Calculated properties

Ba2UCoS6 (Fm-3m) was studied in AM05, where its net magnetization equals 0.10 μB/atom.

Cd₂ZnS₂Se (P3m1, #156) was studied in PBEsol (remark: without LO-TO splitting), where its highest phonon wavenumber at q = 0 (without LO–TO splitting) equals 302 1/cm.

Within PBEsol, YCo₂Sb₂ (I4/mmm, #139) (remark: without LO-TO splitting) is found to have a highest phonon wavenumber at q = 0 (without LO–TO splitting) of 270 1/cm.

Within r2SCAN+D3(BJ), C₁₆H₈Te₃ (P2₁2₁2₁, #19) is found to have a density ρ of 2.655 g/cm3, an average nearest-neighbor distance ⟨dNN⟩ of 1.282 Å, a unit-cell edge length a of 4.169 Å, a length of lattice vector b of 8.377 Å, a c lattice constant of 41.76 Å and an avg. NN distance at the Te site (2 neighbors) of 2.061 Å.

Within N12, ε-FeSi (P213) (-1.5% biaxial strain in the (110) plane) is found to have a cell volume per atom of 10.7 A^3/atom.

Within HSE06, Mg₂ZnHgSe₄ (Cm, #8) (+1% [100] uniaxial strain) is found to have a maximum first-shell bond length around selenium of 2.677 Å and an average strain perpendicular to the loading direction of -0.300 %.

Within PBEsol, Zn₆S₂SeTe₃ (P3m1, #156) is found to have an electron effective mass of 0.10 mₑ.

Mg₂ZnO₃ (I4/mmm, #139) (+1% isotropic strain within the (100) plane) was studied in MACE-MPA-0 (machine-learned potential), where its cell volume per atom equals 10.0 A^3/atom.

Within OFR2, ZrMo₂Si₃C₆ (P3m1, #156) (remark: doubtful: it includes the strain energy of another functional's geometry) is found to have a ΔHf of 0.04 eV/atom.

Within SevenNet-0 (machine-learned potential), HgBe₄S₅ (I4̄, #82) is found to have a lowest zone-centre optic mode frequency (negative when imaginary) of 77.45 1/cm.

Within optB86b-vdW, NaAlSe₂ (I4̄2d, #122) is found to have a directionally averaged hole effective mass (harmonic mean) of 0.595 mₑ.

Within r2SCAN+D3(BJ), C₅H₉NO₆S (P1̄, #2) (+3% [001] uniaxial strain) is found to have a calculated E_gap of 3.50 eV.

NaHf₂N₃ (P3̄m1, #164) was studied in PET-OMAD-S+D3(BJ) (machine-learned potential), where its bulk elastic modulus equals 149 GPa.

In₃Ga₄P₆As (R3m, #160) was studied in r²SCAN, where its electron effective mass equals 0.11 mₑ.

IrRh₆In (P4/mmm, #123) (+3% [001] uniaxial strain) was studied in WC, where its N(E) within ~0.2 eV of EF equals 0.941 states/eV per atom.

Sb₃Ga₃N₅As (P3m1, #156) was studied in r2SCAN+rVV10, where its N(E) within ~0.4 eV of EF equals 0.209 states/eV per atom.

Zr₄AlN₅ (R3̄m, #166) was studied in HSE06, where its calculated E_gap equals 0.00 eV.

Within PET-OMAD-S (machine-learned potential), AlGa₄NP₄ (R3m, #160) is found to have a cell volume per atom of 18.1 A^3/atom.

Zr₄CoSi₄ (C2/m, #12) was studied in PET-OMat-S (machine-learned potential), where its ΔHf equals -0.91 eV/atom.

Within r²SCAN, PtAg (R3̄m, #166) (P = 7.5 GPa) is found to have a unit-cell edge length a of 2.766 Å, a c lattice constant of 27.99 Å, a density ρ of 16.27 g/cm3, an average nearest-neighbor distance ⟨dNN⟩ of 2.766 Å, a shortest Pt–neighbor distance in the first coordination shell of 2.766 Å and a maximum first-shell bond length around platinum of 2.822 Å.

Within optB88-vdW, BaCu₂SnGe (I4mm, #107) ((001) plane strained biaxially by +2.4%, remaining dimensions unchanged) is found to have a N(E) within ~0.2 eV of EF of 0.418 states/eV per atom.

Within LDA, MnFe5Al6 (P4/mmm) (+3.38% shear strain between [110] and [001]) is found to have a net magnetization of 0.40 μB/atom.

VSnPtS₆ (P3m1, #156) was studied in PBEsol+DMFT, where its largest long-lived d-shell local moment in the paramagnetic state equals 1.009 Bohr magnetons, its instantaneous d-shell moment (maximum over sites) equals 1.950 Bohr magnetons and its quasiparticle mass enhancement factor m*/mb equals 1.852.

Rb₂NbBr₂I₄ (C2/m, #12) (+1% [100] uniaxial strain) was studied in SevenNet-0 (machine-learned potential), where its strain-induced change in total energy equals 0.082 meV/atom and its uniaxial tensile stress (negative in compression) equals 0.062 GPa.

Within PBEsol, LaNiCu₂ (R3m, #160) is found to have a ΔHf of -0.18 eV/atom.

Within SCAN+rVV10, CrRh₂S₄ (Fd3̄m, #227) is found to have a net magnetization of 0.00 μB/atom.

Cu₂CrGaO₄ (P3̄m1, #164) (120° spin spiral) was studied in PBEsol, where its maximum atom-resolved spin moment equals 2.710 Bohr magnetons and its magnetic energy difference ΔE vs. the FM-start calculation equals -31.23 meV per Cr atom.

Within SevenNet-0 (machine-learned potential), MgTiF6 (P-31c) is found to have a cell volume per atom of 13.2 A^3/atom.

Within SevenNet-l3i5 (machine-learned potential), La2Rh2PdSn3 (Amm2) is found to have a cell volume per atom of 23.8 A^3/atom.

MnNi₂ (P2₁/m, #11) (-3% [100] uniaxial strain) was studied in HSE12s, where its calculated E_gap equals 0.00 eV.

MgZnC (P4₂/mmc, #131) was studied in PET-OMat-S (machine-learned potential), where its configurational energy (F4̄3m ordering taken as zero) equals 76.17 meV/atom.

HfAuSi2 (P4/nmm) was studied in MS0, where its N(E) within ~0.2 eV of EF equals 0.388 states/eV per atom.